Simulation summary

the aqueous cleavage of the Si-C bond of Si(OSiH3)(OH)2-CH3 (a cluster model of a low-k organosilicate) by acid hydrolysis with H3O⁺ (3 further explicit waters, etchant at 1 mol/L, dissociative path) was studied in r2SCAN-D4/SMD//B3LYP-D4 (remark: this method missed its lab check; probably too high, as the hydronium must stay beside the bond), where its ΔG‡ at 25 °C (maximum rise in G from the reactants or any prior minimum) equals 160.3 kJ mol⁻¹ and its per-bond log10 TST rate (rate in s⁻¹) for 1 M etchant at T = 25 °C equals -15.3.
Within ωB97M-V/C-PCM//B3LYP-D4, the aqueous cleavage of the Si-N bond of Si(OSi(OH)3)(OH)2-NHSiH3 (a cluster model of nitride with silica on it) by water (alternative associative route rather than the lowest found, in neat water with 3 additional explicit waters) (remark: this method missed its lab check; ωB97M-V's Si-N barriers are far below those from measured etch rates) is found to have a ΔG‡ at 25 °C (maximum rise in G from the reactants or any prior minimum) of 84.9 kJ mol⁻¹.
the wet-chemical oxidation by aqueous HO<sub>2</sub>⁻ of the Si-Si bond of SiH<sub>2</sub>-Si on a Si(100)-like edge of a 10-atom Si cage cluster passivated with H (multistep oxidation in 1 M etchant with 3 extra explicit solvent waters) was studied in ωB97M-V/C-PCM//B3LYP-D4 (remark: this method missed its lab check), where its ΔG‡ at 25 °C (maximum rise in G from the reactants or any prior minimum) equals 39.0 kJ mol⁻¹ and its per-bond log10 TST rate (rate in s⁻¹) for 1 M etchant at T = 25 °C equals 6.0.
the aqueous cleavage of the Si-N bond of Si(NH2)3-NHSiH3 (a cluster model of silicon nitride) by HF2⁻ (3 further explicit waters, etchant at 1 mol/L, an alternative to the lowest path found, associative path) was studied in PBE0-D3(BJ)/SMD//B3LYP-D4 (remark: this method missed its lab check; ωB97M-V's Si-N barriers are far below those from measured etch rates), where its ΔG‡ at 25 °C (maximum rise in G from the reactants or any prior minimum) equals 67.6 kJ mol⁻¹.
Within PBE0-D3(BJ)/SMD//B3LYP-D4, the aqueous cleavage of the Si-P bond of SiH2(OH)-PH2 (a cluster model of phosphorus-doped silicon) by OH⁻ (microsolvated by 3 extra waters, 1 mol/L etchant, associative route) (remark: this method missed its lab check) is found to have a ΔG‡ at 25 °C (maximum rise in G from the reactants or any prior minimum) of 57.9 kJ mol⁻¹ and a per-bond log10 TST rate (rate in s⁻¹) for 1 M etchant at T = 25 °C of 2.7.
Within PBE0-D3(BJ)/SMD//B3LYP-D4, the aqueous cleavage of the Si-Si bond of SiH2-SiH2 in the ring SiH2(SiH2)3 (a cluster model of amorphous silicon) by F⁻ (3 added explicit waters, c(etchant) = 1 mol/L, associative path instead of the lowest path located) (remark: this method missed its lab check) is found to have a ΔG‡ at 25 °C (maximum rise in G from the reactants or any prior minimum) of 59.6 kJ mol⁻¹.
Within r2SCAN-D4/SMD//B3LYP-D4, the cleavage of the Ge-H bond in GeH(GeH<sub>3</sub>)<sub>2</sub>-H (Ge cluster model) by aqueous HF<sub>2</sub>⁻ (2 additional explicit water molecules, 1 M etchant, direct pathway without adduct formation) (remark: this method missed its lab check; ωB97M-V's barriers for Ge and SiGe are far above those from measured etch rates) is found to have a ΔG‡ at 25 °C (maximum rise in G from the reactants or any prior minimum) of 122.0 kJ mol⁻¹ and a per-bond log10 TST rate (rate in s⁻¹) for 1 M etchant at T = 25 °C of -8.6.
the oxidation of the Ge–Si bond in the SiGe cluster model Ge(GeH<sub>3</sub>)<sub>2</sub>(OH)-SiH<sub>3</sub> by HO<sub>2</sub>⁻ in water (multistep oxidation in 1 M etchant with 3 extra explicit solvent waters) was studied in PBE0-D3(BJ)/SMD//B3LYP-D4 (remark: this method missed its lab check; a lower path may exist; ωB97M-V's barriers for Ge and SiGe are far above those from measured etch rates), where its ΔG‡ at 25 °C (maximum rise in G from the reactants or any prior minimum) equals 27.8 kJ mol⁻¹ and its per-bond log10 TST rate (rate in s⁻¹) for 1 M etchant at T = 25 °C equals 7.9.
Within ωB97M-V/SMD//B3LYP-D4, the aqueous cleavage of the In-N bond of In(OH)F(H2O)-NHIn(OH)2(H2O) (a cluster model of InN) by F⁻ (3 further explicit waters, etchant at 1 mol/L, a path on which the metal first binds the new group) (remark: this method missed its lab check; the metal has fewer neighbors than in many solids, so may react far more easily than its film; the metal may hold too few waters; ωB97M-V's barriers on metals are below measured ones; forms with a further bridge, which can be much lower, were left out) is found to have a ΔG‡ at 25 °C (maximum rise in G from the reactants or any prior minimum) of 65.1 kJ mol⁻¹ and a per-bond log10 TST rate (rate in s⁻¹) for 1 M etchant at T = 25 °C of 1.4.
Si–O bond cleavage in the silicon oxynitride cluster model Si(NHSiH<sub>3</sub>)<sub>2</sub>(OH)-OSiH<sub>3</sub> by HF in aqueous solution (3 added explicit waters, c(etchant) = 1 mol/L, associative path instead of the lowest path located) was studied in ωB97M-V/C-PCM//B3LYP-D4 (remark: this method missed its lab check), where its ΔG‡ at 25 °C (maximum rise in G from the reactants or any prior minimum) equals 60.0 kJ mol⁻¹.
the aqueous oxidation of the Si-Ge bond of Si(GeH3)2F-GeH3 (a cluster model of SiGe) by HO2⁻ (3 further explicit waters, etchant at 1 mol/L, multistep oxidation) was studied in LC-ωPBE-D3(BJ)/SMD//B3LYP-D4 (remark: this method missed its lab check; rough, as its top isn't a saddle; ωB97M-V's barriers for Ge and SiGe are far above those from measured etch rates), where its ΔG‡ at 25 °C (maximum rise in G from the reactants or any prior on- or off-path minimum) equals 46.5 kJ mol⁻¹ and its per-bond log10 TST rate (rate in s⁻¹) for 1 M etchant at T = 25 °C equals 4.6.
Within r2SCAN-D4/SMD//B3LYP-D4, the aqueous cleavage of the Si-Si bond of Si(AsH2)(SiH3)(OH)-SiH3 (a cluster model of silicon with arsenic) by OH⁻ (microsolvated by 3 extra waters, 1 mol/L etchant, associative route) (remark: this method missed its lab check) is found to have a ΔG‡ at 25 °C (maximum rise in G from the reactants or any prior minimum) of 56.2 kJ mol⁻¹ and a per-bond log10 TST rate (rate in s⁻¹) for 1 M etchant at T = 25 °C of 2.9.